Crystal, Space group, Case, Theory, Remark, Result
CFe3Ti, Pm-3m, "neutral Ti_Fe, 35-atom cell, chemical potentials of the pure elements", HSE06, doubtful: it includes the strain energy of another functional's geometry, energy of formation -1.1 eV
InPd, P213, "(001) surface plane, 5.2 Å thick layer", r²SCAN+D3(BJ)-ATM, -, surface energy γ 1.2 J m⁻²
Fe2Ir5Ni2, -, "(001)-oriented film, slab thickness of about 11 Å, indexed in the ordered cell, Fe atoms nearest the surface replaced with Ru", HSE06, doubtful, workfunction 5.2 eV
HfTa5C6, C2/m, -, PBEsol, -, electronic density of states near the Fermi level (within about 0.4 eV) 0.278 states/eV per atom
CMo4N4Ta, P3m1, "neutral V_N (site 3 of 4), 40-atom cell, chemical potentials of the pure elements", LDA, doubtful: it includes the strain energy of another functional's geometry, energy of formation 2.1 eV
V3Mo2Rh, P4/mmm, -, MACE-MPA-0 (machine-learned potential), -, elastic stiffness constant C44 59.04 GPa; Poisson's ratio νH in the Hill approximation 0.363; vL (polycrystal) 6.410 km/s; S-wave velocity of the polycrystalline material 2.973 km/s; θD from elastic constants 409.7 K
IrRh2, -, "(001) film, about 11 Å thick", OFR2, -, electronic density of states near the Fermi level (within about 0.2 eV) 1.278 states/eV per atom
ordered GeS0.125Se0.875, Pm, -, HSE06, -, computed largest energy gap near the Fermi level 1.422 eV; computed energy gap between occupied and unoccupied states 1.422 eV
zinc thioindate (ZnIn2S4), P-42m, -, PBEsol, -, elastic stiffness constant C33 57.81 GPa; elastic stiffness constant C44 33.21 GPa; highest Γ-point phonon frequency of the simulation cell 325.0 cm⁻¹; Poisson's ratio νH in the Hill approximation 0.275; vL (polycrystal) 4.119 km/s; S-wave velocity of the polycrystalline material 2.296 km/s
Cl3RhTe6, R-3c, "neutral Te_i, cell size N_atoms = 40", MGGAC, -, computed largest energy gap near the Fermi level 1.544 eV; computed energy gap between occupied and unoccupied states 1.544 eV
tantalum digermanide (TaGe2), P3212, "Bi_Ge, substitution level 1/18", PBEsol, -, substitutional energy 2.1 eV
As4PSe3Y8, R-3m, "neutral Se_As (site 2 of 2), cell size N_atoms = 32", HSE06, -, electronic density of states near the Fermi level (within about 0.4 eV) 0.274 states/eV per atom
LaPSY, R3m, -, MACE-MPA-0 (machine-learned potential), -, lowest zone-center optical phonon frequency (negative if imaginary) 103.4 cm⁻¹
PdRb2Se2, Immm, "(100) surface plane, 7.6 Å thick layer", LDA, -, IP 2.6 eV
Ra2TlTaO6, Fm-3m, -, r2SCAN, -, unit-cell parameter a 8.518 Å
VPd, P4/nmm, -, PBEsol, -, electronic density of states near the Fermi level (within about 0.4 eV) 1.010 states/eV per atom
ordered PbSe0.25Te0.75, P-1, -, r2SCAN, -, average volume per atom 33 Å3/atom
AlCr6P, Pm-3, "Se_P, substitution level 1/4", r2SCAN, -, electronic density of states near the Fermi level (within about 0.4 eV) 0.684 states/eV per atom
AsLiSr, Pnma, -, MACE-MPA-0 (machine-learned potential), -, E_f -1.0 eV/atom
K2N4TiW, I-4, "neutral Cu_i, cell size N_atoms = 40", PBEsol, -, computed largest energy gap near the Fermi level 1.964 eV; computed energy gap between occupied and unoccupied states 0.000 eV
ClHNiO, R3m, "(010) surface plane, 9.7 Å thick layer", PBEsol+U, doubtful: it includes the strain energy of another functional's geometry, surface energy γ 0.4 J m⁻²
C4Ta7W, Pm, "neutral V_Ta (site 3 of 7), 24-atom cell, chemical potentials of the pure elements", PET-OMat-S (machine-learned potential), -, energy of formation 4.5 eV
Cu4Ga2ScZr, P-6m2, "(11-20) surface plane, 4.2 Å thick layer", BEEF-vdW, -, workfunction 4.3 eV
Co3Ni2Pd, P4/mmm, "(110) surface plane, 7.1 Å thick layer", r2SCAN, -, average nearest-neighbor distance ⟨dNN⟩ 2.443 Å; distance between the top and bottom atomic planes of the slab 5.889 Å; shortest nearest-neighbor distance 2.388 Å